[r2SCAN meta-GGA] hexagonal TiRhAl [#194]: ΔHf = -0.83 eV atom⁻¹
[r2SCAN+rVV10] rhombohedral Ba₃V₂Se₈ [#166]: m*_DOS (electrons) = 6.0 m0, effective conduction band density of states (300 K) = 3.7e+20 cm⁻³, energy separation between the two lowest conduction bands = 0.11 eV, valence-band hole effective mass = 0.51 m0, m*_DOS,h = 1.2 m0, Nv at 300 K = 3.3e+19 cm⁻³
[r2SCAN+rVV10] K2CdUS4 [P2/m]: magnitude of the spin contribution to the uranium magnetic moment in the presence of SOC = 1.80 Bohr magnetons, total spin moment (SOC included) = 1.91 μB per formula unit
[r2SCAN meta-GGA] tetragonal MnCoGe [#129]: imaginary part of the interband dielectric function at 0.5 eV = 23, imaginary part of the interband dielectric function at 0.75 eV = 26, imaginary part of the interband dielectric function at 1 eV = 36, imaginary part of the interband dielectric function at 1.25 eV = 29, imaginary part of the interband dielectric function at 1.5 eV = 29, imaginary part of the interband dielectric function at 2 eV = 25
[r2SCAN+rVV10 shifted to the HSE06 gap] Pb4As2S6ICl [Pmn21]: calculated E_onset − Eg = 0.26 eV, direct optical absorption onset E_onset at 10 μm⁻¹ = 3.09 eV, 589 nm absorption coefficient due to k-conserving transitions = 0.00 per μm, ideal PCE at 0.5 μm absorber thickness (direct transitions only) = 8.0 %
[r2SCAN meta-GGA] tetragonal Sr₂AgZn₃Ge₄ [#115]: modulus of rigidity = 33.0 GPa, Young modulus = 84.8 GPa, Poisson coefficient = 0.28, density = 6.21 g/cm^3, bulk modulus under hydrostatic loading = 65.0 GPa, A^U = 0.10
[r2SCAN meta-GGA] tetragonal Ba₂Pd₄ZnGe₃ [#115]: Ba-5d N(EF) per eV per Ba atom = 0.60, Pd-4d N(EF) per eV per Pd atom = 0.30, Zn-3d N(EF) per eV per Zn atom = 0.009, Ge-4s N(EF) per eV per Ge atom = 0.044, Ge-4p N(EF) per eV per Ge atom = 0.83
[r2SCAN meta-GGA] monoclinic La₃Pd₇Ga₄ [#12]: R(450 nm) = 48 %, R(550 nm) = 50 %, R(633 nm) = 51 %, R(650 nm) = 51 %
[r2SCAN meta-GGA] monoclinic Zr₃Pd₄Sb₄ [#6] (remark: metallic, and in good metals electrons carry most of the heat): B/G ratio = 2.69, longitudinal sound velocity = 4.46 km s⁻¹, transverse sound velocity = 2.22 km s⁻¹, average sound velocity = 2.50 km s⁻¹, θ_Debye = 269 K, minimal lattice thermal conductivity (k_min) = 0.65 W m-1 K-1
[r2SCAN meta-GGA] hexagonal SrInSn [#187]: abs. cross section per particle volume (small sphere in water, 400–700 nm) = 14 μm²/μm³, abs. cross section per particle volume (small sphere in water, 700–1350 nm) = 11 μm²/μm³
[r2SCAN+U] triclinic KNp₂Cl₈ [#2]: cell volume per atom = 26.1 A^3/atom
[r2SCAN+rVV10] tetragonal FrGdSe₄ [#125]: mh* (ab plane) = 0.35 m0
[r2SCAN meta-GGA] tetragonal La₄AmN₅ [#79]: calculated SOC-corrected band gap = 0.00 eV
[r2SCAN meta-GGA] cubic GdYbCd₂ [#225]: abs. cross section per particle volume (small sphere in water, 400–700 nm) = 22 μm²/μm³, abs. cross section per particle volume (small sphere in water, 700–1350 nm) = 7.7 μm²/μm³
[r2SCAN meta-GGA] cubic Au₆SiBi₂ [#225]: imaginary part of the interband dielectric function at 0.5 eV = 81, imaginary part of the interband dielectric function at 0.75 eV = 44, imaginary part of the interband dielectric function at 1 eV = 22, imaginary part of the interband dielectric function at 1.25 eV = 16, imaginary part of the interband dielectric function at 1.5 eV = 19, imaginary part of the interband dielectric function at 2 eV = 25
[r2SCAN meta-GGA] hexagonal Fe₃Al₂Ge [#194]: largest sphere-integrated spin magnetic moment = 2.31 Bohr magnetons, energy by which the best altermagnetic configuration is favored over the best non-altermagnetic one = -291 meV per magnetic atom
[HSE06 hybrid DFT] Zn2GeAs3 [Cc]: calculated energy band gap = 0.00 eV
[r2SCAN meta-GGA] tetragonal ScTaGe [#129]: plasma frequency = 3.67 eV, RMS Fermi velocity = 4.74 ×10⁵ m/s, λ × ρ0 = 18.7 ×10⁻¹⁶ Ω m², lowest plasma frequency ωp = 2.50 eV, Drude plasma energy (maximum over directions) = 4.13 eV, ρλ product along the best axis = 15.5 ×10⁻¹⁶ Ω m²
[r2SCAN+rVV10] Cs2GeSe4 [C2/m]: cell volume per atom = 35.6 A^3/atom
[r2SCAN meta-GGA] orthorhombic RhPd₃Pt₄ [#71]: R(450 nm) = 73 %, R(550 nm) = 78 %, R(633 nm) = 81 %, R(650 nm) = 82 %
[HSE06 hybrid DFT] monoclinic Hg₃SbBr₃ [#6]: calculated minimum direct band gap = 1.13 eV, calculated SOC-corrected band gap = 1.14 eV, calculated smallest direct gap including spin–orbit coupling (SOC) = 1.14 eV
[r2SCAN+U] tetragonal ZnNiFeF₆ [#102]: Ni local moment = -1.75 Bohr magnetons, Fe local moment = 3.47 Bohr magnetons
[r2SCAN meta-GGA] Y2Ga [Pmmn]: ΔHf = -0.47 eV atom⁻¹
[r2SCAN meta-GGA] tetragonal Ag₂Zn₃ [#139]: smallest zinc–zinc separation d_min = 2.63 Å, Ag–Zn nearest-neighbor distance = 2.74 Å
[r2SCAN+rVV10] triclinic C₁₄H₁₂CuN₆O₂S₂ [#2]: O NQCC (absolute value) = 6.38 MHz, highest-frequency O NQR line = 1.70 MHz, Vzz(S) = 20.9 ×10²¹ V/m², asymmetry parameter of the electric field gradient at S = 0.09, S NQCC (absolute value) = 35.1 MHz, highest-frequency S NQR line = 17.6 MHz
[r2SCAN+rVV10] orthorhombic C₂H₁₄N₆O₆P₂Zn [#43]: linear pressure coefficient of Eg = -13.7 meV/GPa, calculated hydrostatic deformation potential of the gap (dE_g/dlnV) = 0.42 eV, calculated rate of change of the minimum vertical gap with the natural logarithm of volume = 0.42 eV, bulk modulus under hydrostatic loading = 30.3 GPa
[r2SCAN meta-GGA] BaInGe [P3m1]: DOS(EF) = 0.41 per eV per atom
[r2SCAN meta-GGA] orthorhombic Ca₂RuPtSn₄ [#38]: imaginary part of the interband dielectric function at 3 eV = 13, imaginary part of the interband dielectric function at 5 eV = 8.3
[r2SCAN meta-GGA] monoclinic NaH₂PO₄ [#14]: stiffness coefficient c11 = 70.3 GPa, stiffness coefficient c12 = 33.8 GPa, stiffness coefficient c13 = 25.0 GPa, stiffness coefficient c22 = 83.6 GPa, stiffness coefficient c23 = 22.1 GPa, stiffness coefficient c33 = 41.5 GPa
[r2SCAN+U] monoclinic FeAu₂ScO₆ [#15]: Bader partial charge averaged over Fe sites = 1.92 e, Bader partial charge averaged over Au sites = 1.19 e, Bader partial charge averaged over Sc sites = 2.13 e, Bader partial charge averaged over O sites = -1.07 e
[r2SCAN meta-GGA] EuPtSn [Pnma], 119Sn Mössbauer spectrum: Sn Mössbauer shift δ (w.r.t. CaSnO₃ or SnO₂) = 1.77 mm/s, Sn quadrupole splitting = -0.80 mm/s, Vzz(Sn) = 9.34 ×10²¹ V/m², asymmetry parameter of the electric field gradient at Sn = 0.42
[r2SCAN+U] monoclinic FeSnF₄ [#14]: electron effective mass m* along a direction tilted 4° from the reciprocal axis a* = 0.53 m0, electron m* at 4° relative to the c axis = 0.70 m0, electron m* (∥ b) = 0.71 m0